Simulation summary

Task: estimate the r2SCAN result for a (0001)-oriented ZrHf3Mg3 surface in P63/m, hexagonal (12.3 Å thick film).
Answer: density of electronic states g(E) within roughly 0.2 eV on either side of the Fermi level 0.901 states/eV per atom

Q: What does r²SCAN+D3(BJ) give for a sheet of TiTe2 in P63mc, hexagonal (1 layer thick)?
A: The ΔEf is -0.7 eV/atom.

Q: What does v2-sregTM give for BiRuMnP3 in Pm, monoclinic?
A: The density of electronic states g(E) within roughly 0.4 eV on either side of the Fermi level is 0.471 states/eV per atom.

Task: estimate the rVV10 result for PoBiBr in P3m1, trigonal.
Answer: direction-averaged hole mass mh (harmonic mean) 0.485 m_e, modulus of rigidity (Hill average) 13.84 GPa, Hill-averaged Young's modulus 35.71 GPa, elastic stiffness constant C11 53.05 GPa and elastic stiffness constant C12 16.91 GPa

Q: What does r2SCAN give for the (010) surface of Sr3Al2Si2 in Immm (11.9 Å film)?
A: The vacuum work function is 3.4 eV.

Task: estimate the MS0 result for a (1 1 0)-oriented SnS2 surface in I-42d, tetragonal (10.1 Å thick film).
Answer: VBM depth below vacuum 6.8 eV
When SnS2 (P-3m1) is measured, the ionisation energy is 6.44 eV (single crystal, 300 K, slight surface contamination, possible band bending, XPS).

Q: What does SevenNet-l3i5 (machine-learned potential) give for Zr substituting for Cd in Cu2CdSiS4 in Pmn21 (1 in 4)?
A: The ΔE_sub is -1.2 eV.

Task: estimate the r²SCAN+SOC result for CoO8Cl2 in R-3.
Answer: net magnetic moment μ 0.3 μB per atom

Task: estimate the HSEsol result for a P-on-S substitution (P_S) (next to 1 Mg and 3 Y) in CrY3Mg2S8 in R-3m, rhombohedral (1 out of 16) (remark: doubtful: the moment doesn't fit the electron count, so bands are partly filled on this k-mesh).
Answer: calculated largest eigenvalue gap in the neighborhood of the Fermi level 1.112 eV, calculated occupied-unoccupied gap 0.000 eV, net μ_spin per cell 6 μ_B and highest spin moment of any atom 3.070 μ_B

Q: What does rev-vdW-DF2 give for W3Se5Te in Cm, monoclinic (remark: doubtful)?
A: The electron band mass is 0.50 m_e.

Q: What does r²SCAN+rVV10 give for an Al-on-Ga substitution (Al_Ga) (site 1 of 6) in Ga6InP7 in R3m, rhombohedral (1 out of 18)?
A: The ΔE_sub is -0.4 eV.

Task: estimate the PBEsol result for a (1 1 0)-oriented Ni4ScMg3 surface in P4/mmm, tetragonal (8.7 Å thick film).
Answer: surface energy per unit area 1.4 J m⁻²

Q: What does BEEF-vdW give for Sn3Co2RuSc3 in P-62m, hexagonal (remark: doubtful: it includes the strain energy of another functional's geometry)?
A: The ΔEf is -0.4 eV/atom.

Task: estimate the MACE-MPA-0 (machine-learned potential) result for a P-on-Te substitution (P_Te) (site 1 of 2) in Zr3SSe3Te2 in P3m1, trigonal (1 out of 8) (remark: doubtful: it includes the strain energy of another functional's geometry).
Answer: ΔE_sub 0.9 eV

Q: What does PET-MAD-S 1.6 (machine-learned potential) give for a (1 0 0)-oriented Al3Ag surface in P4/nmm, tetragonal (7.2 Å thick film)?
A: The surface energy per unit area is 1.1 J m⁻².

Q: What does rSCAN give for double perovskite NbCrSr2O6 (remark: not the ground state)?
A: The highest spin moment of any atom is 2.742 μ_B.

Task: estimate the HSE06 result for a K-on-Ba substitution (K_Ba) in CuCa2SrBa in P2/m, monoclinic (1 out of 6).
Answer: ΔE_sub 0.3 eV

Q: What does r2SCAN give for a (11-20)-oriented Cd4NaP3 surface in R-3m, rhombohedral (4.3 Å thick film)?
A: The surface energy per unit area is 0.5 J m⁻².

Task: estimate the MACE-MPA-0 (machine-learned potential) result for a (1 0 0)-oriented Sn3TeSe3 surface in P21/m, monoclinic (8.8 Å thick film).
Answer: surface energy per unit area 0.1 J m⁻²

Task: estimate the HISS result for a neutral vacancy on the Co sublattice (V_Co) in a sheet of CoCl3 (32-atom simulation cell) (remark: doubtful).
Answer: electron affinity 7.4 eV

Q: What does r2SCAN give for a (0 1 0)-oriented PbLi2GeS3Se surface in Cm, monoclinic (13.8 Å thick film)?
A: The electron affinity is 2.9 eV.

Task: estimate the PBEsol result for Rh2LaSi2 in Fmmm, orthorhombic.
Answer: unit-cell edge length a 5.792 Å, b 5.786 Å, c-axis length 10.22 Å, density ρ 7.772 g/cc, ⟨dNN⟩ 2.555 Å and average bond length from La to its 16 closest atoms 3.224 Å

Q: What does r2SCAN give for Bi substituting for Pb in AgPb2ClBr4 in C2/m (1 in 6)?
A: The calculated largest eigenvalue gap in the neighborhood of the Fermi level is 1.218 eV and the calculated occupied-unoccupied gap is 1.218 eV.

Task: estimate the r²SCAN+D3(BJ)-ATM result for BiY4As2Se in P2/m, monoclinic.
Answer: density of electronic states g(E) within roughly 0.4 eV on either side of the Fermi level 0.261 states/eV per atom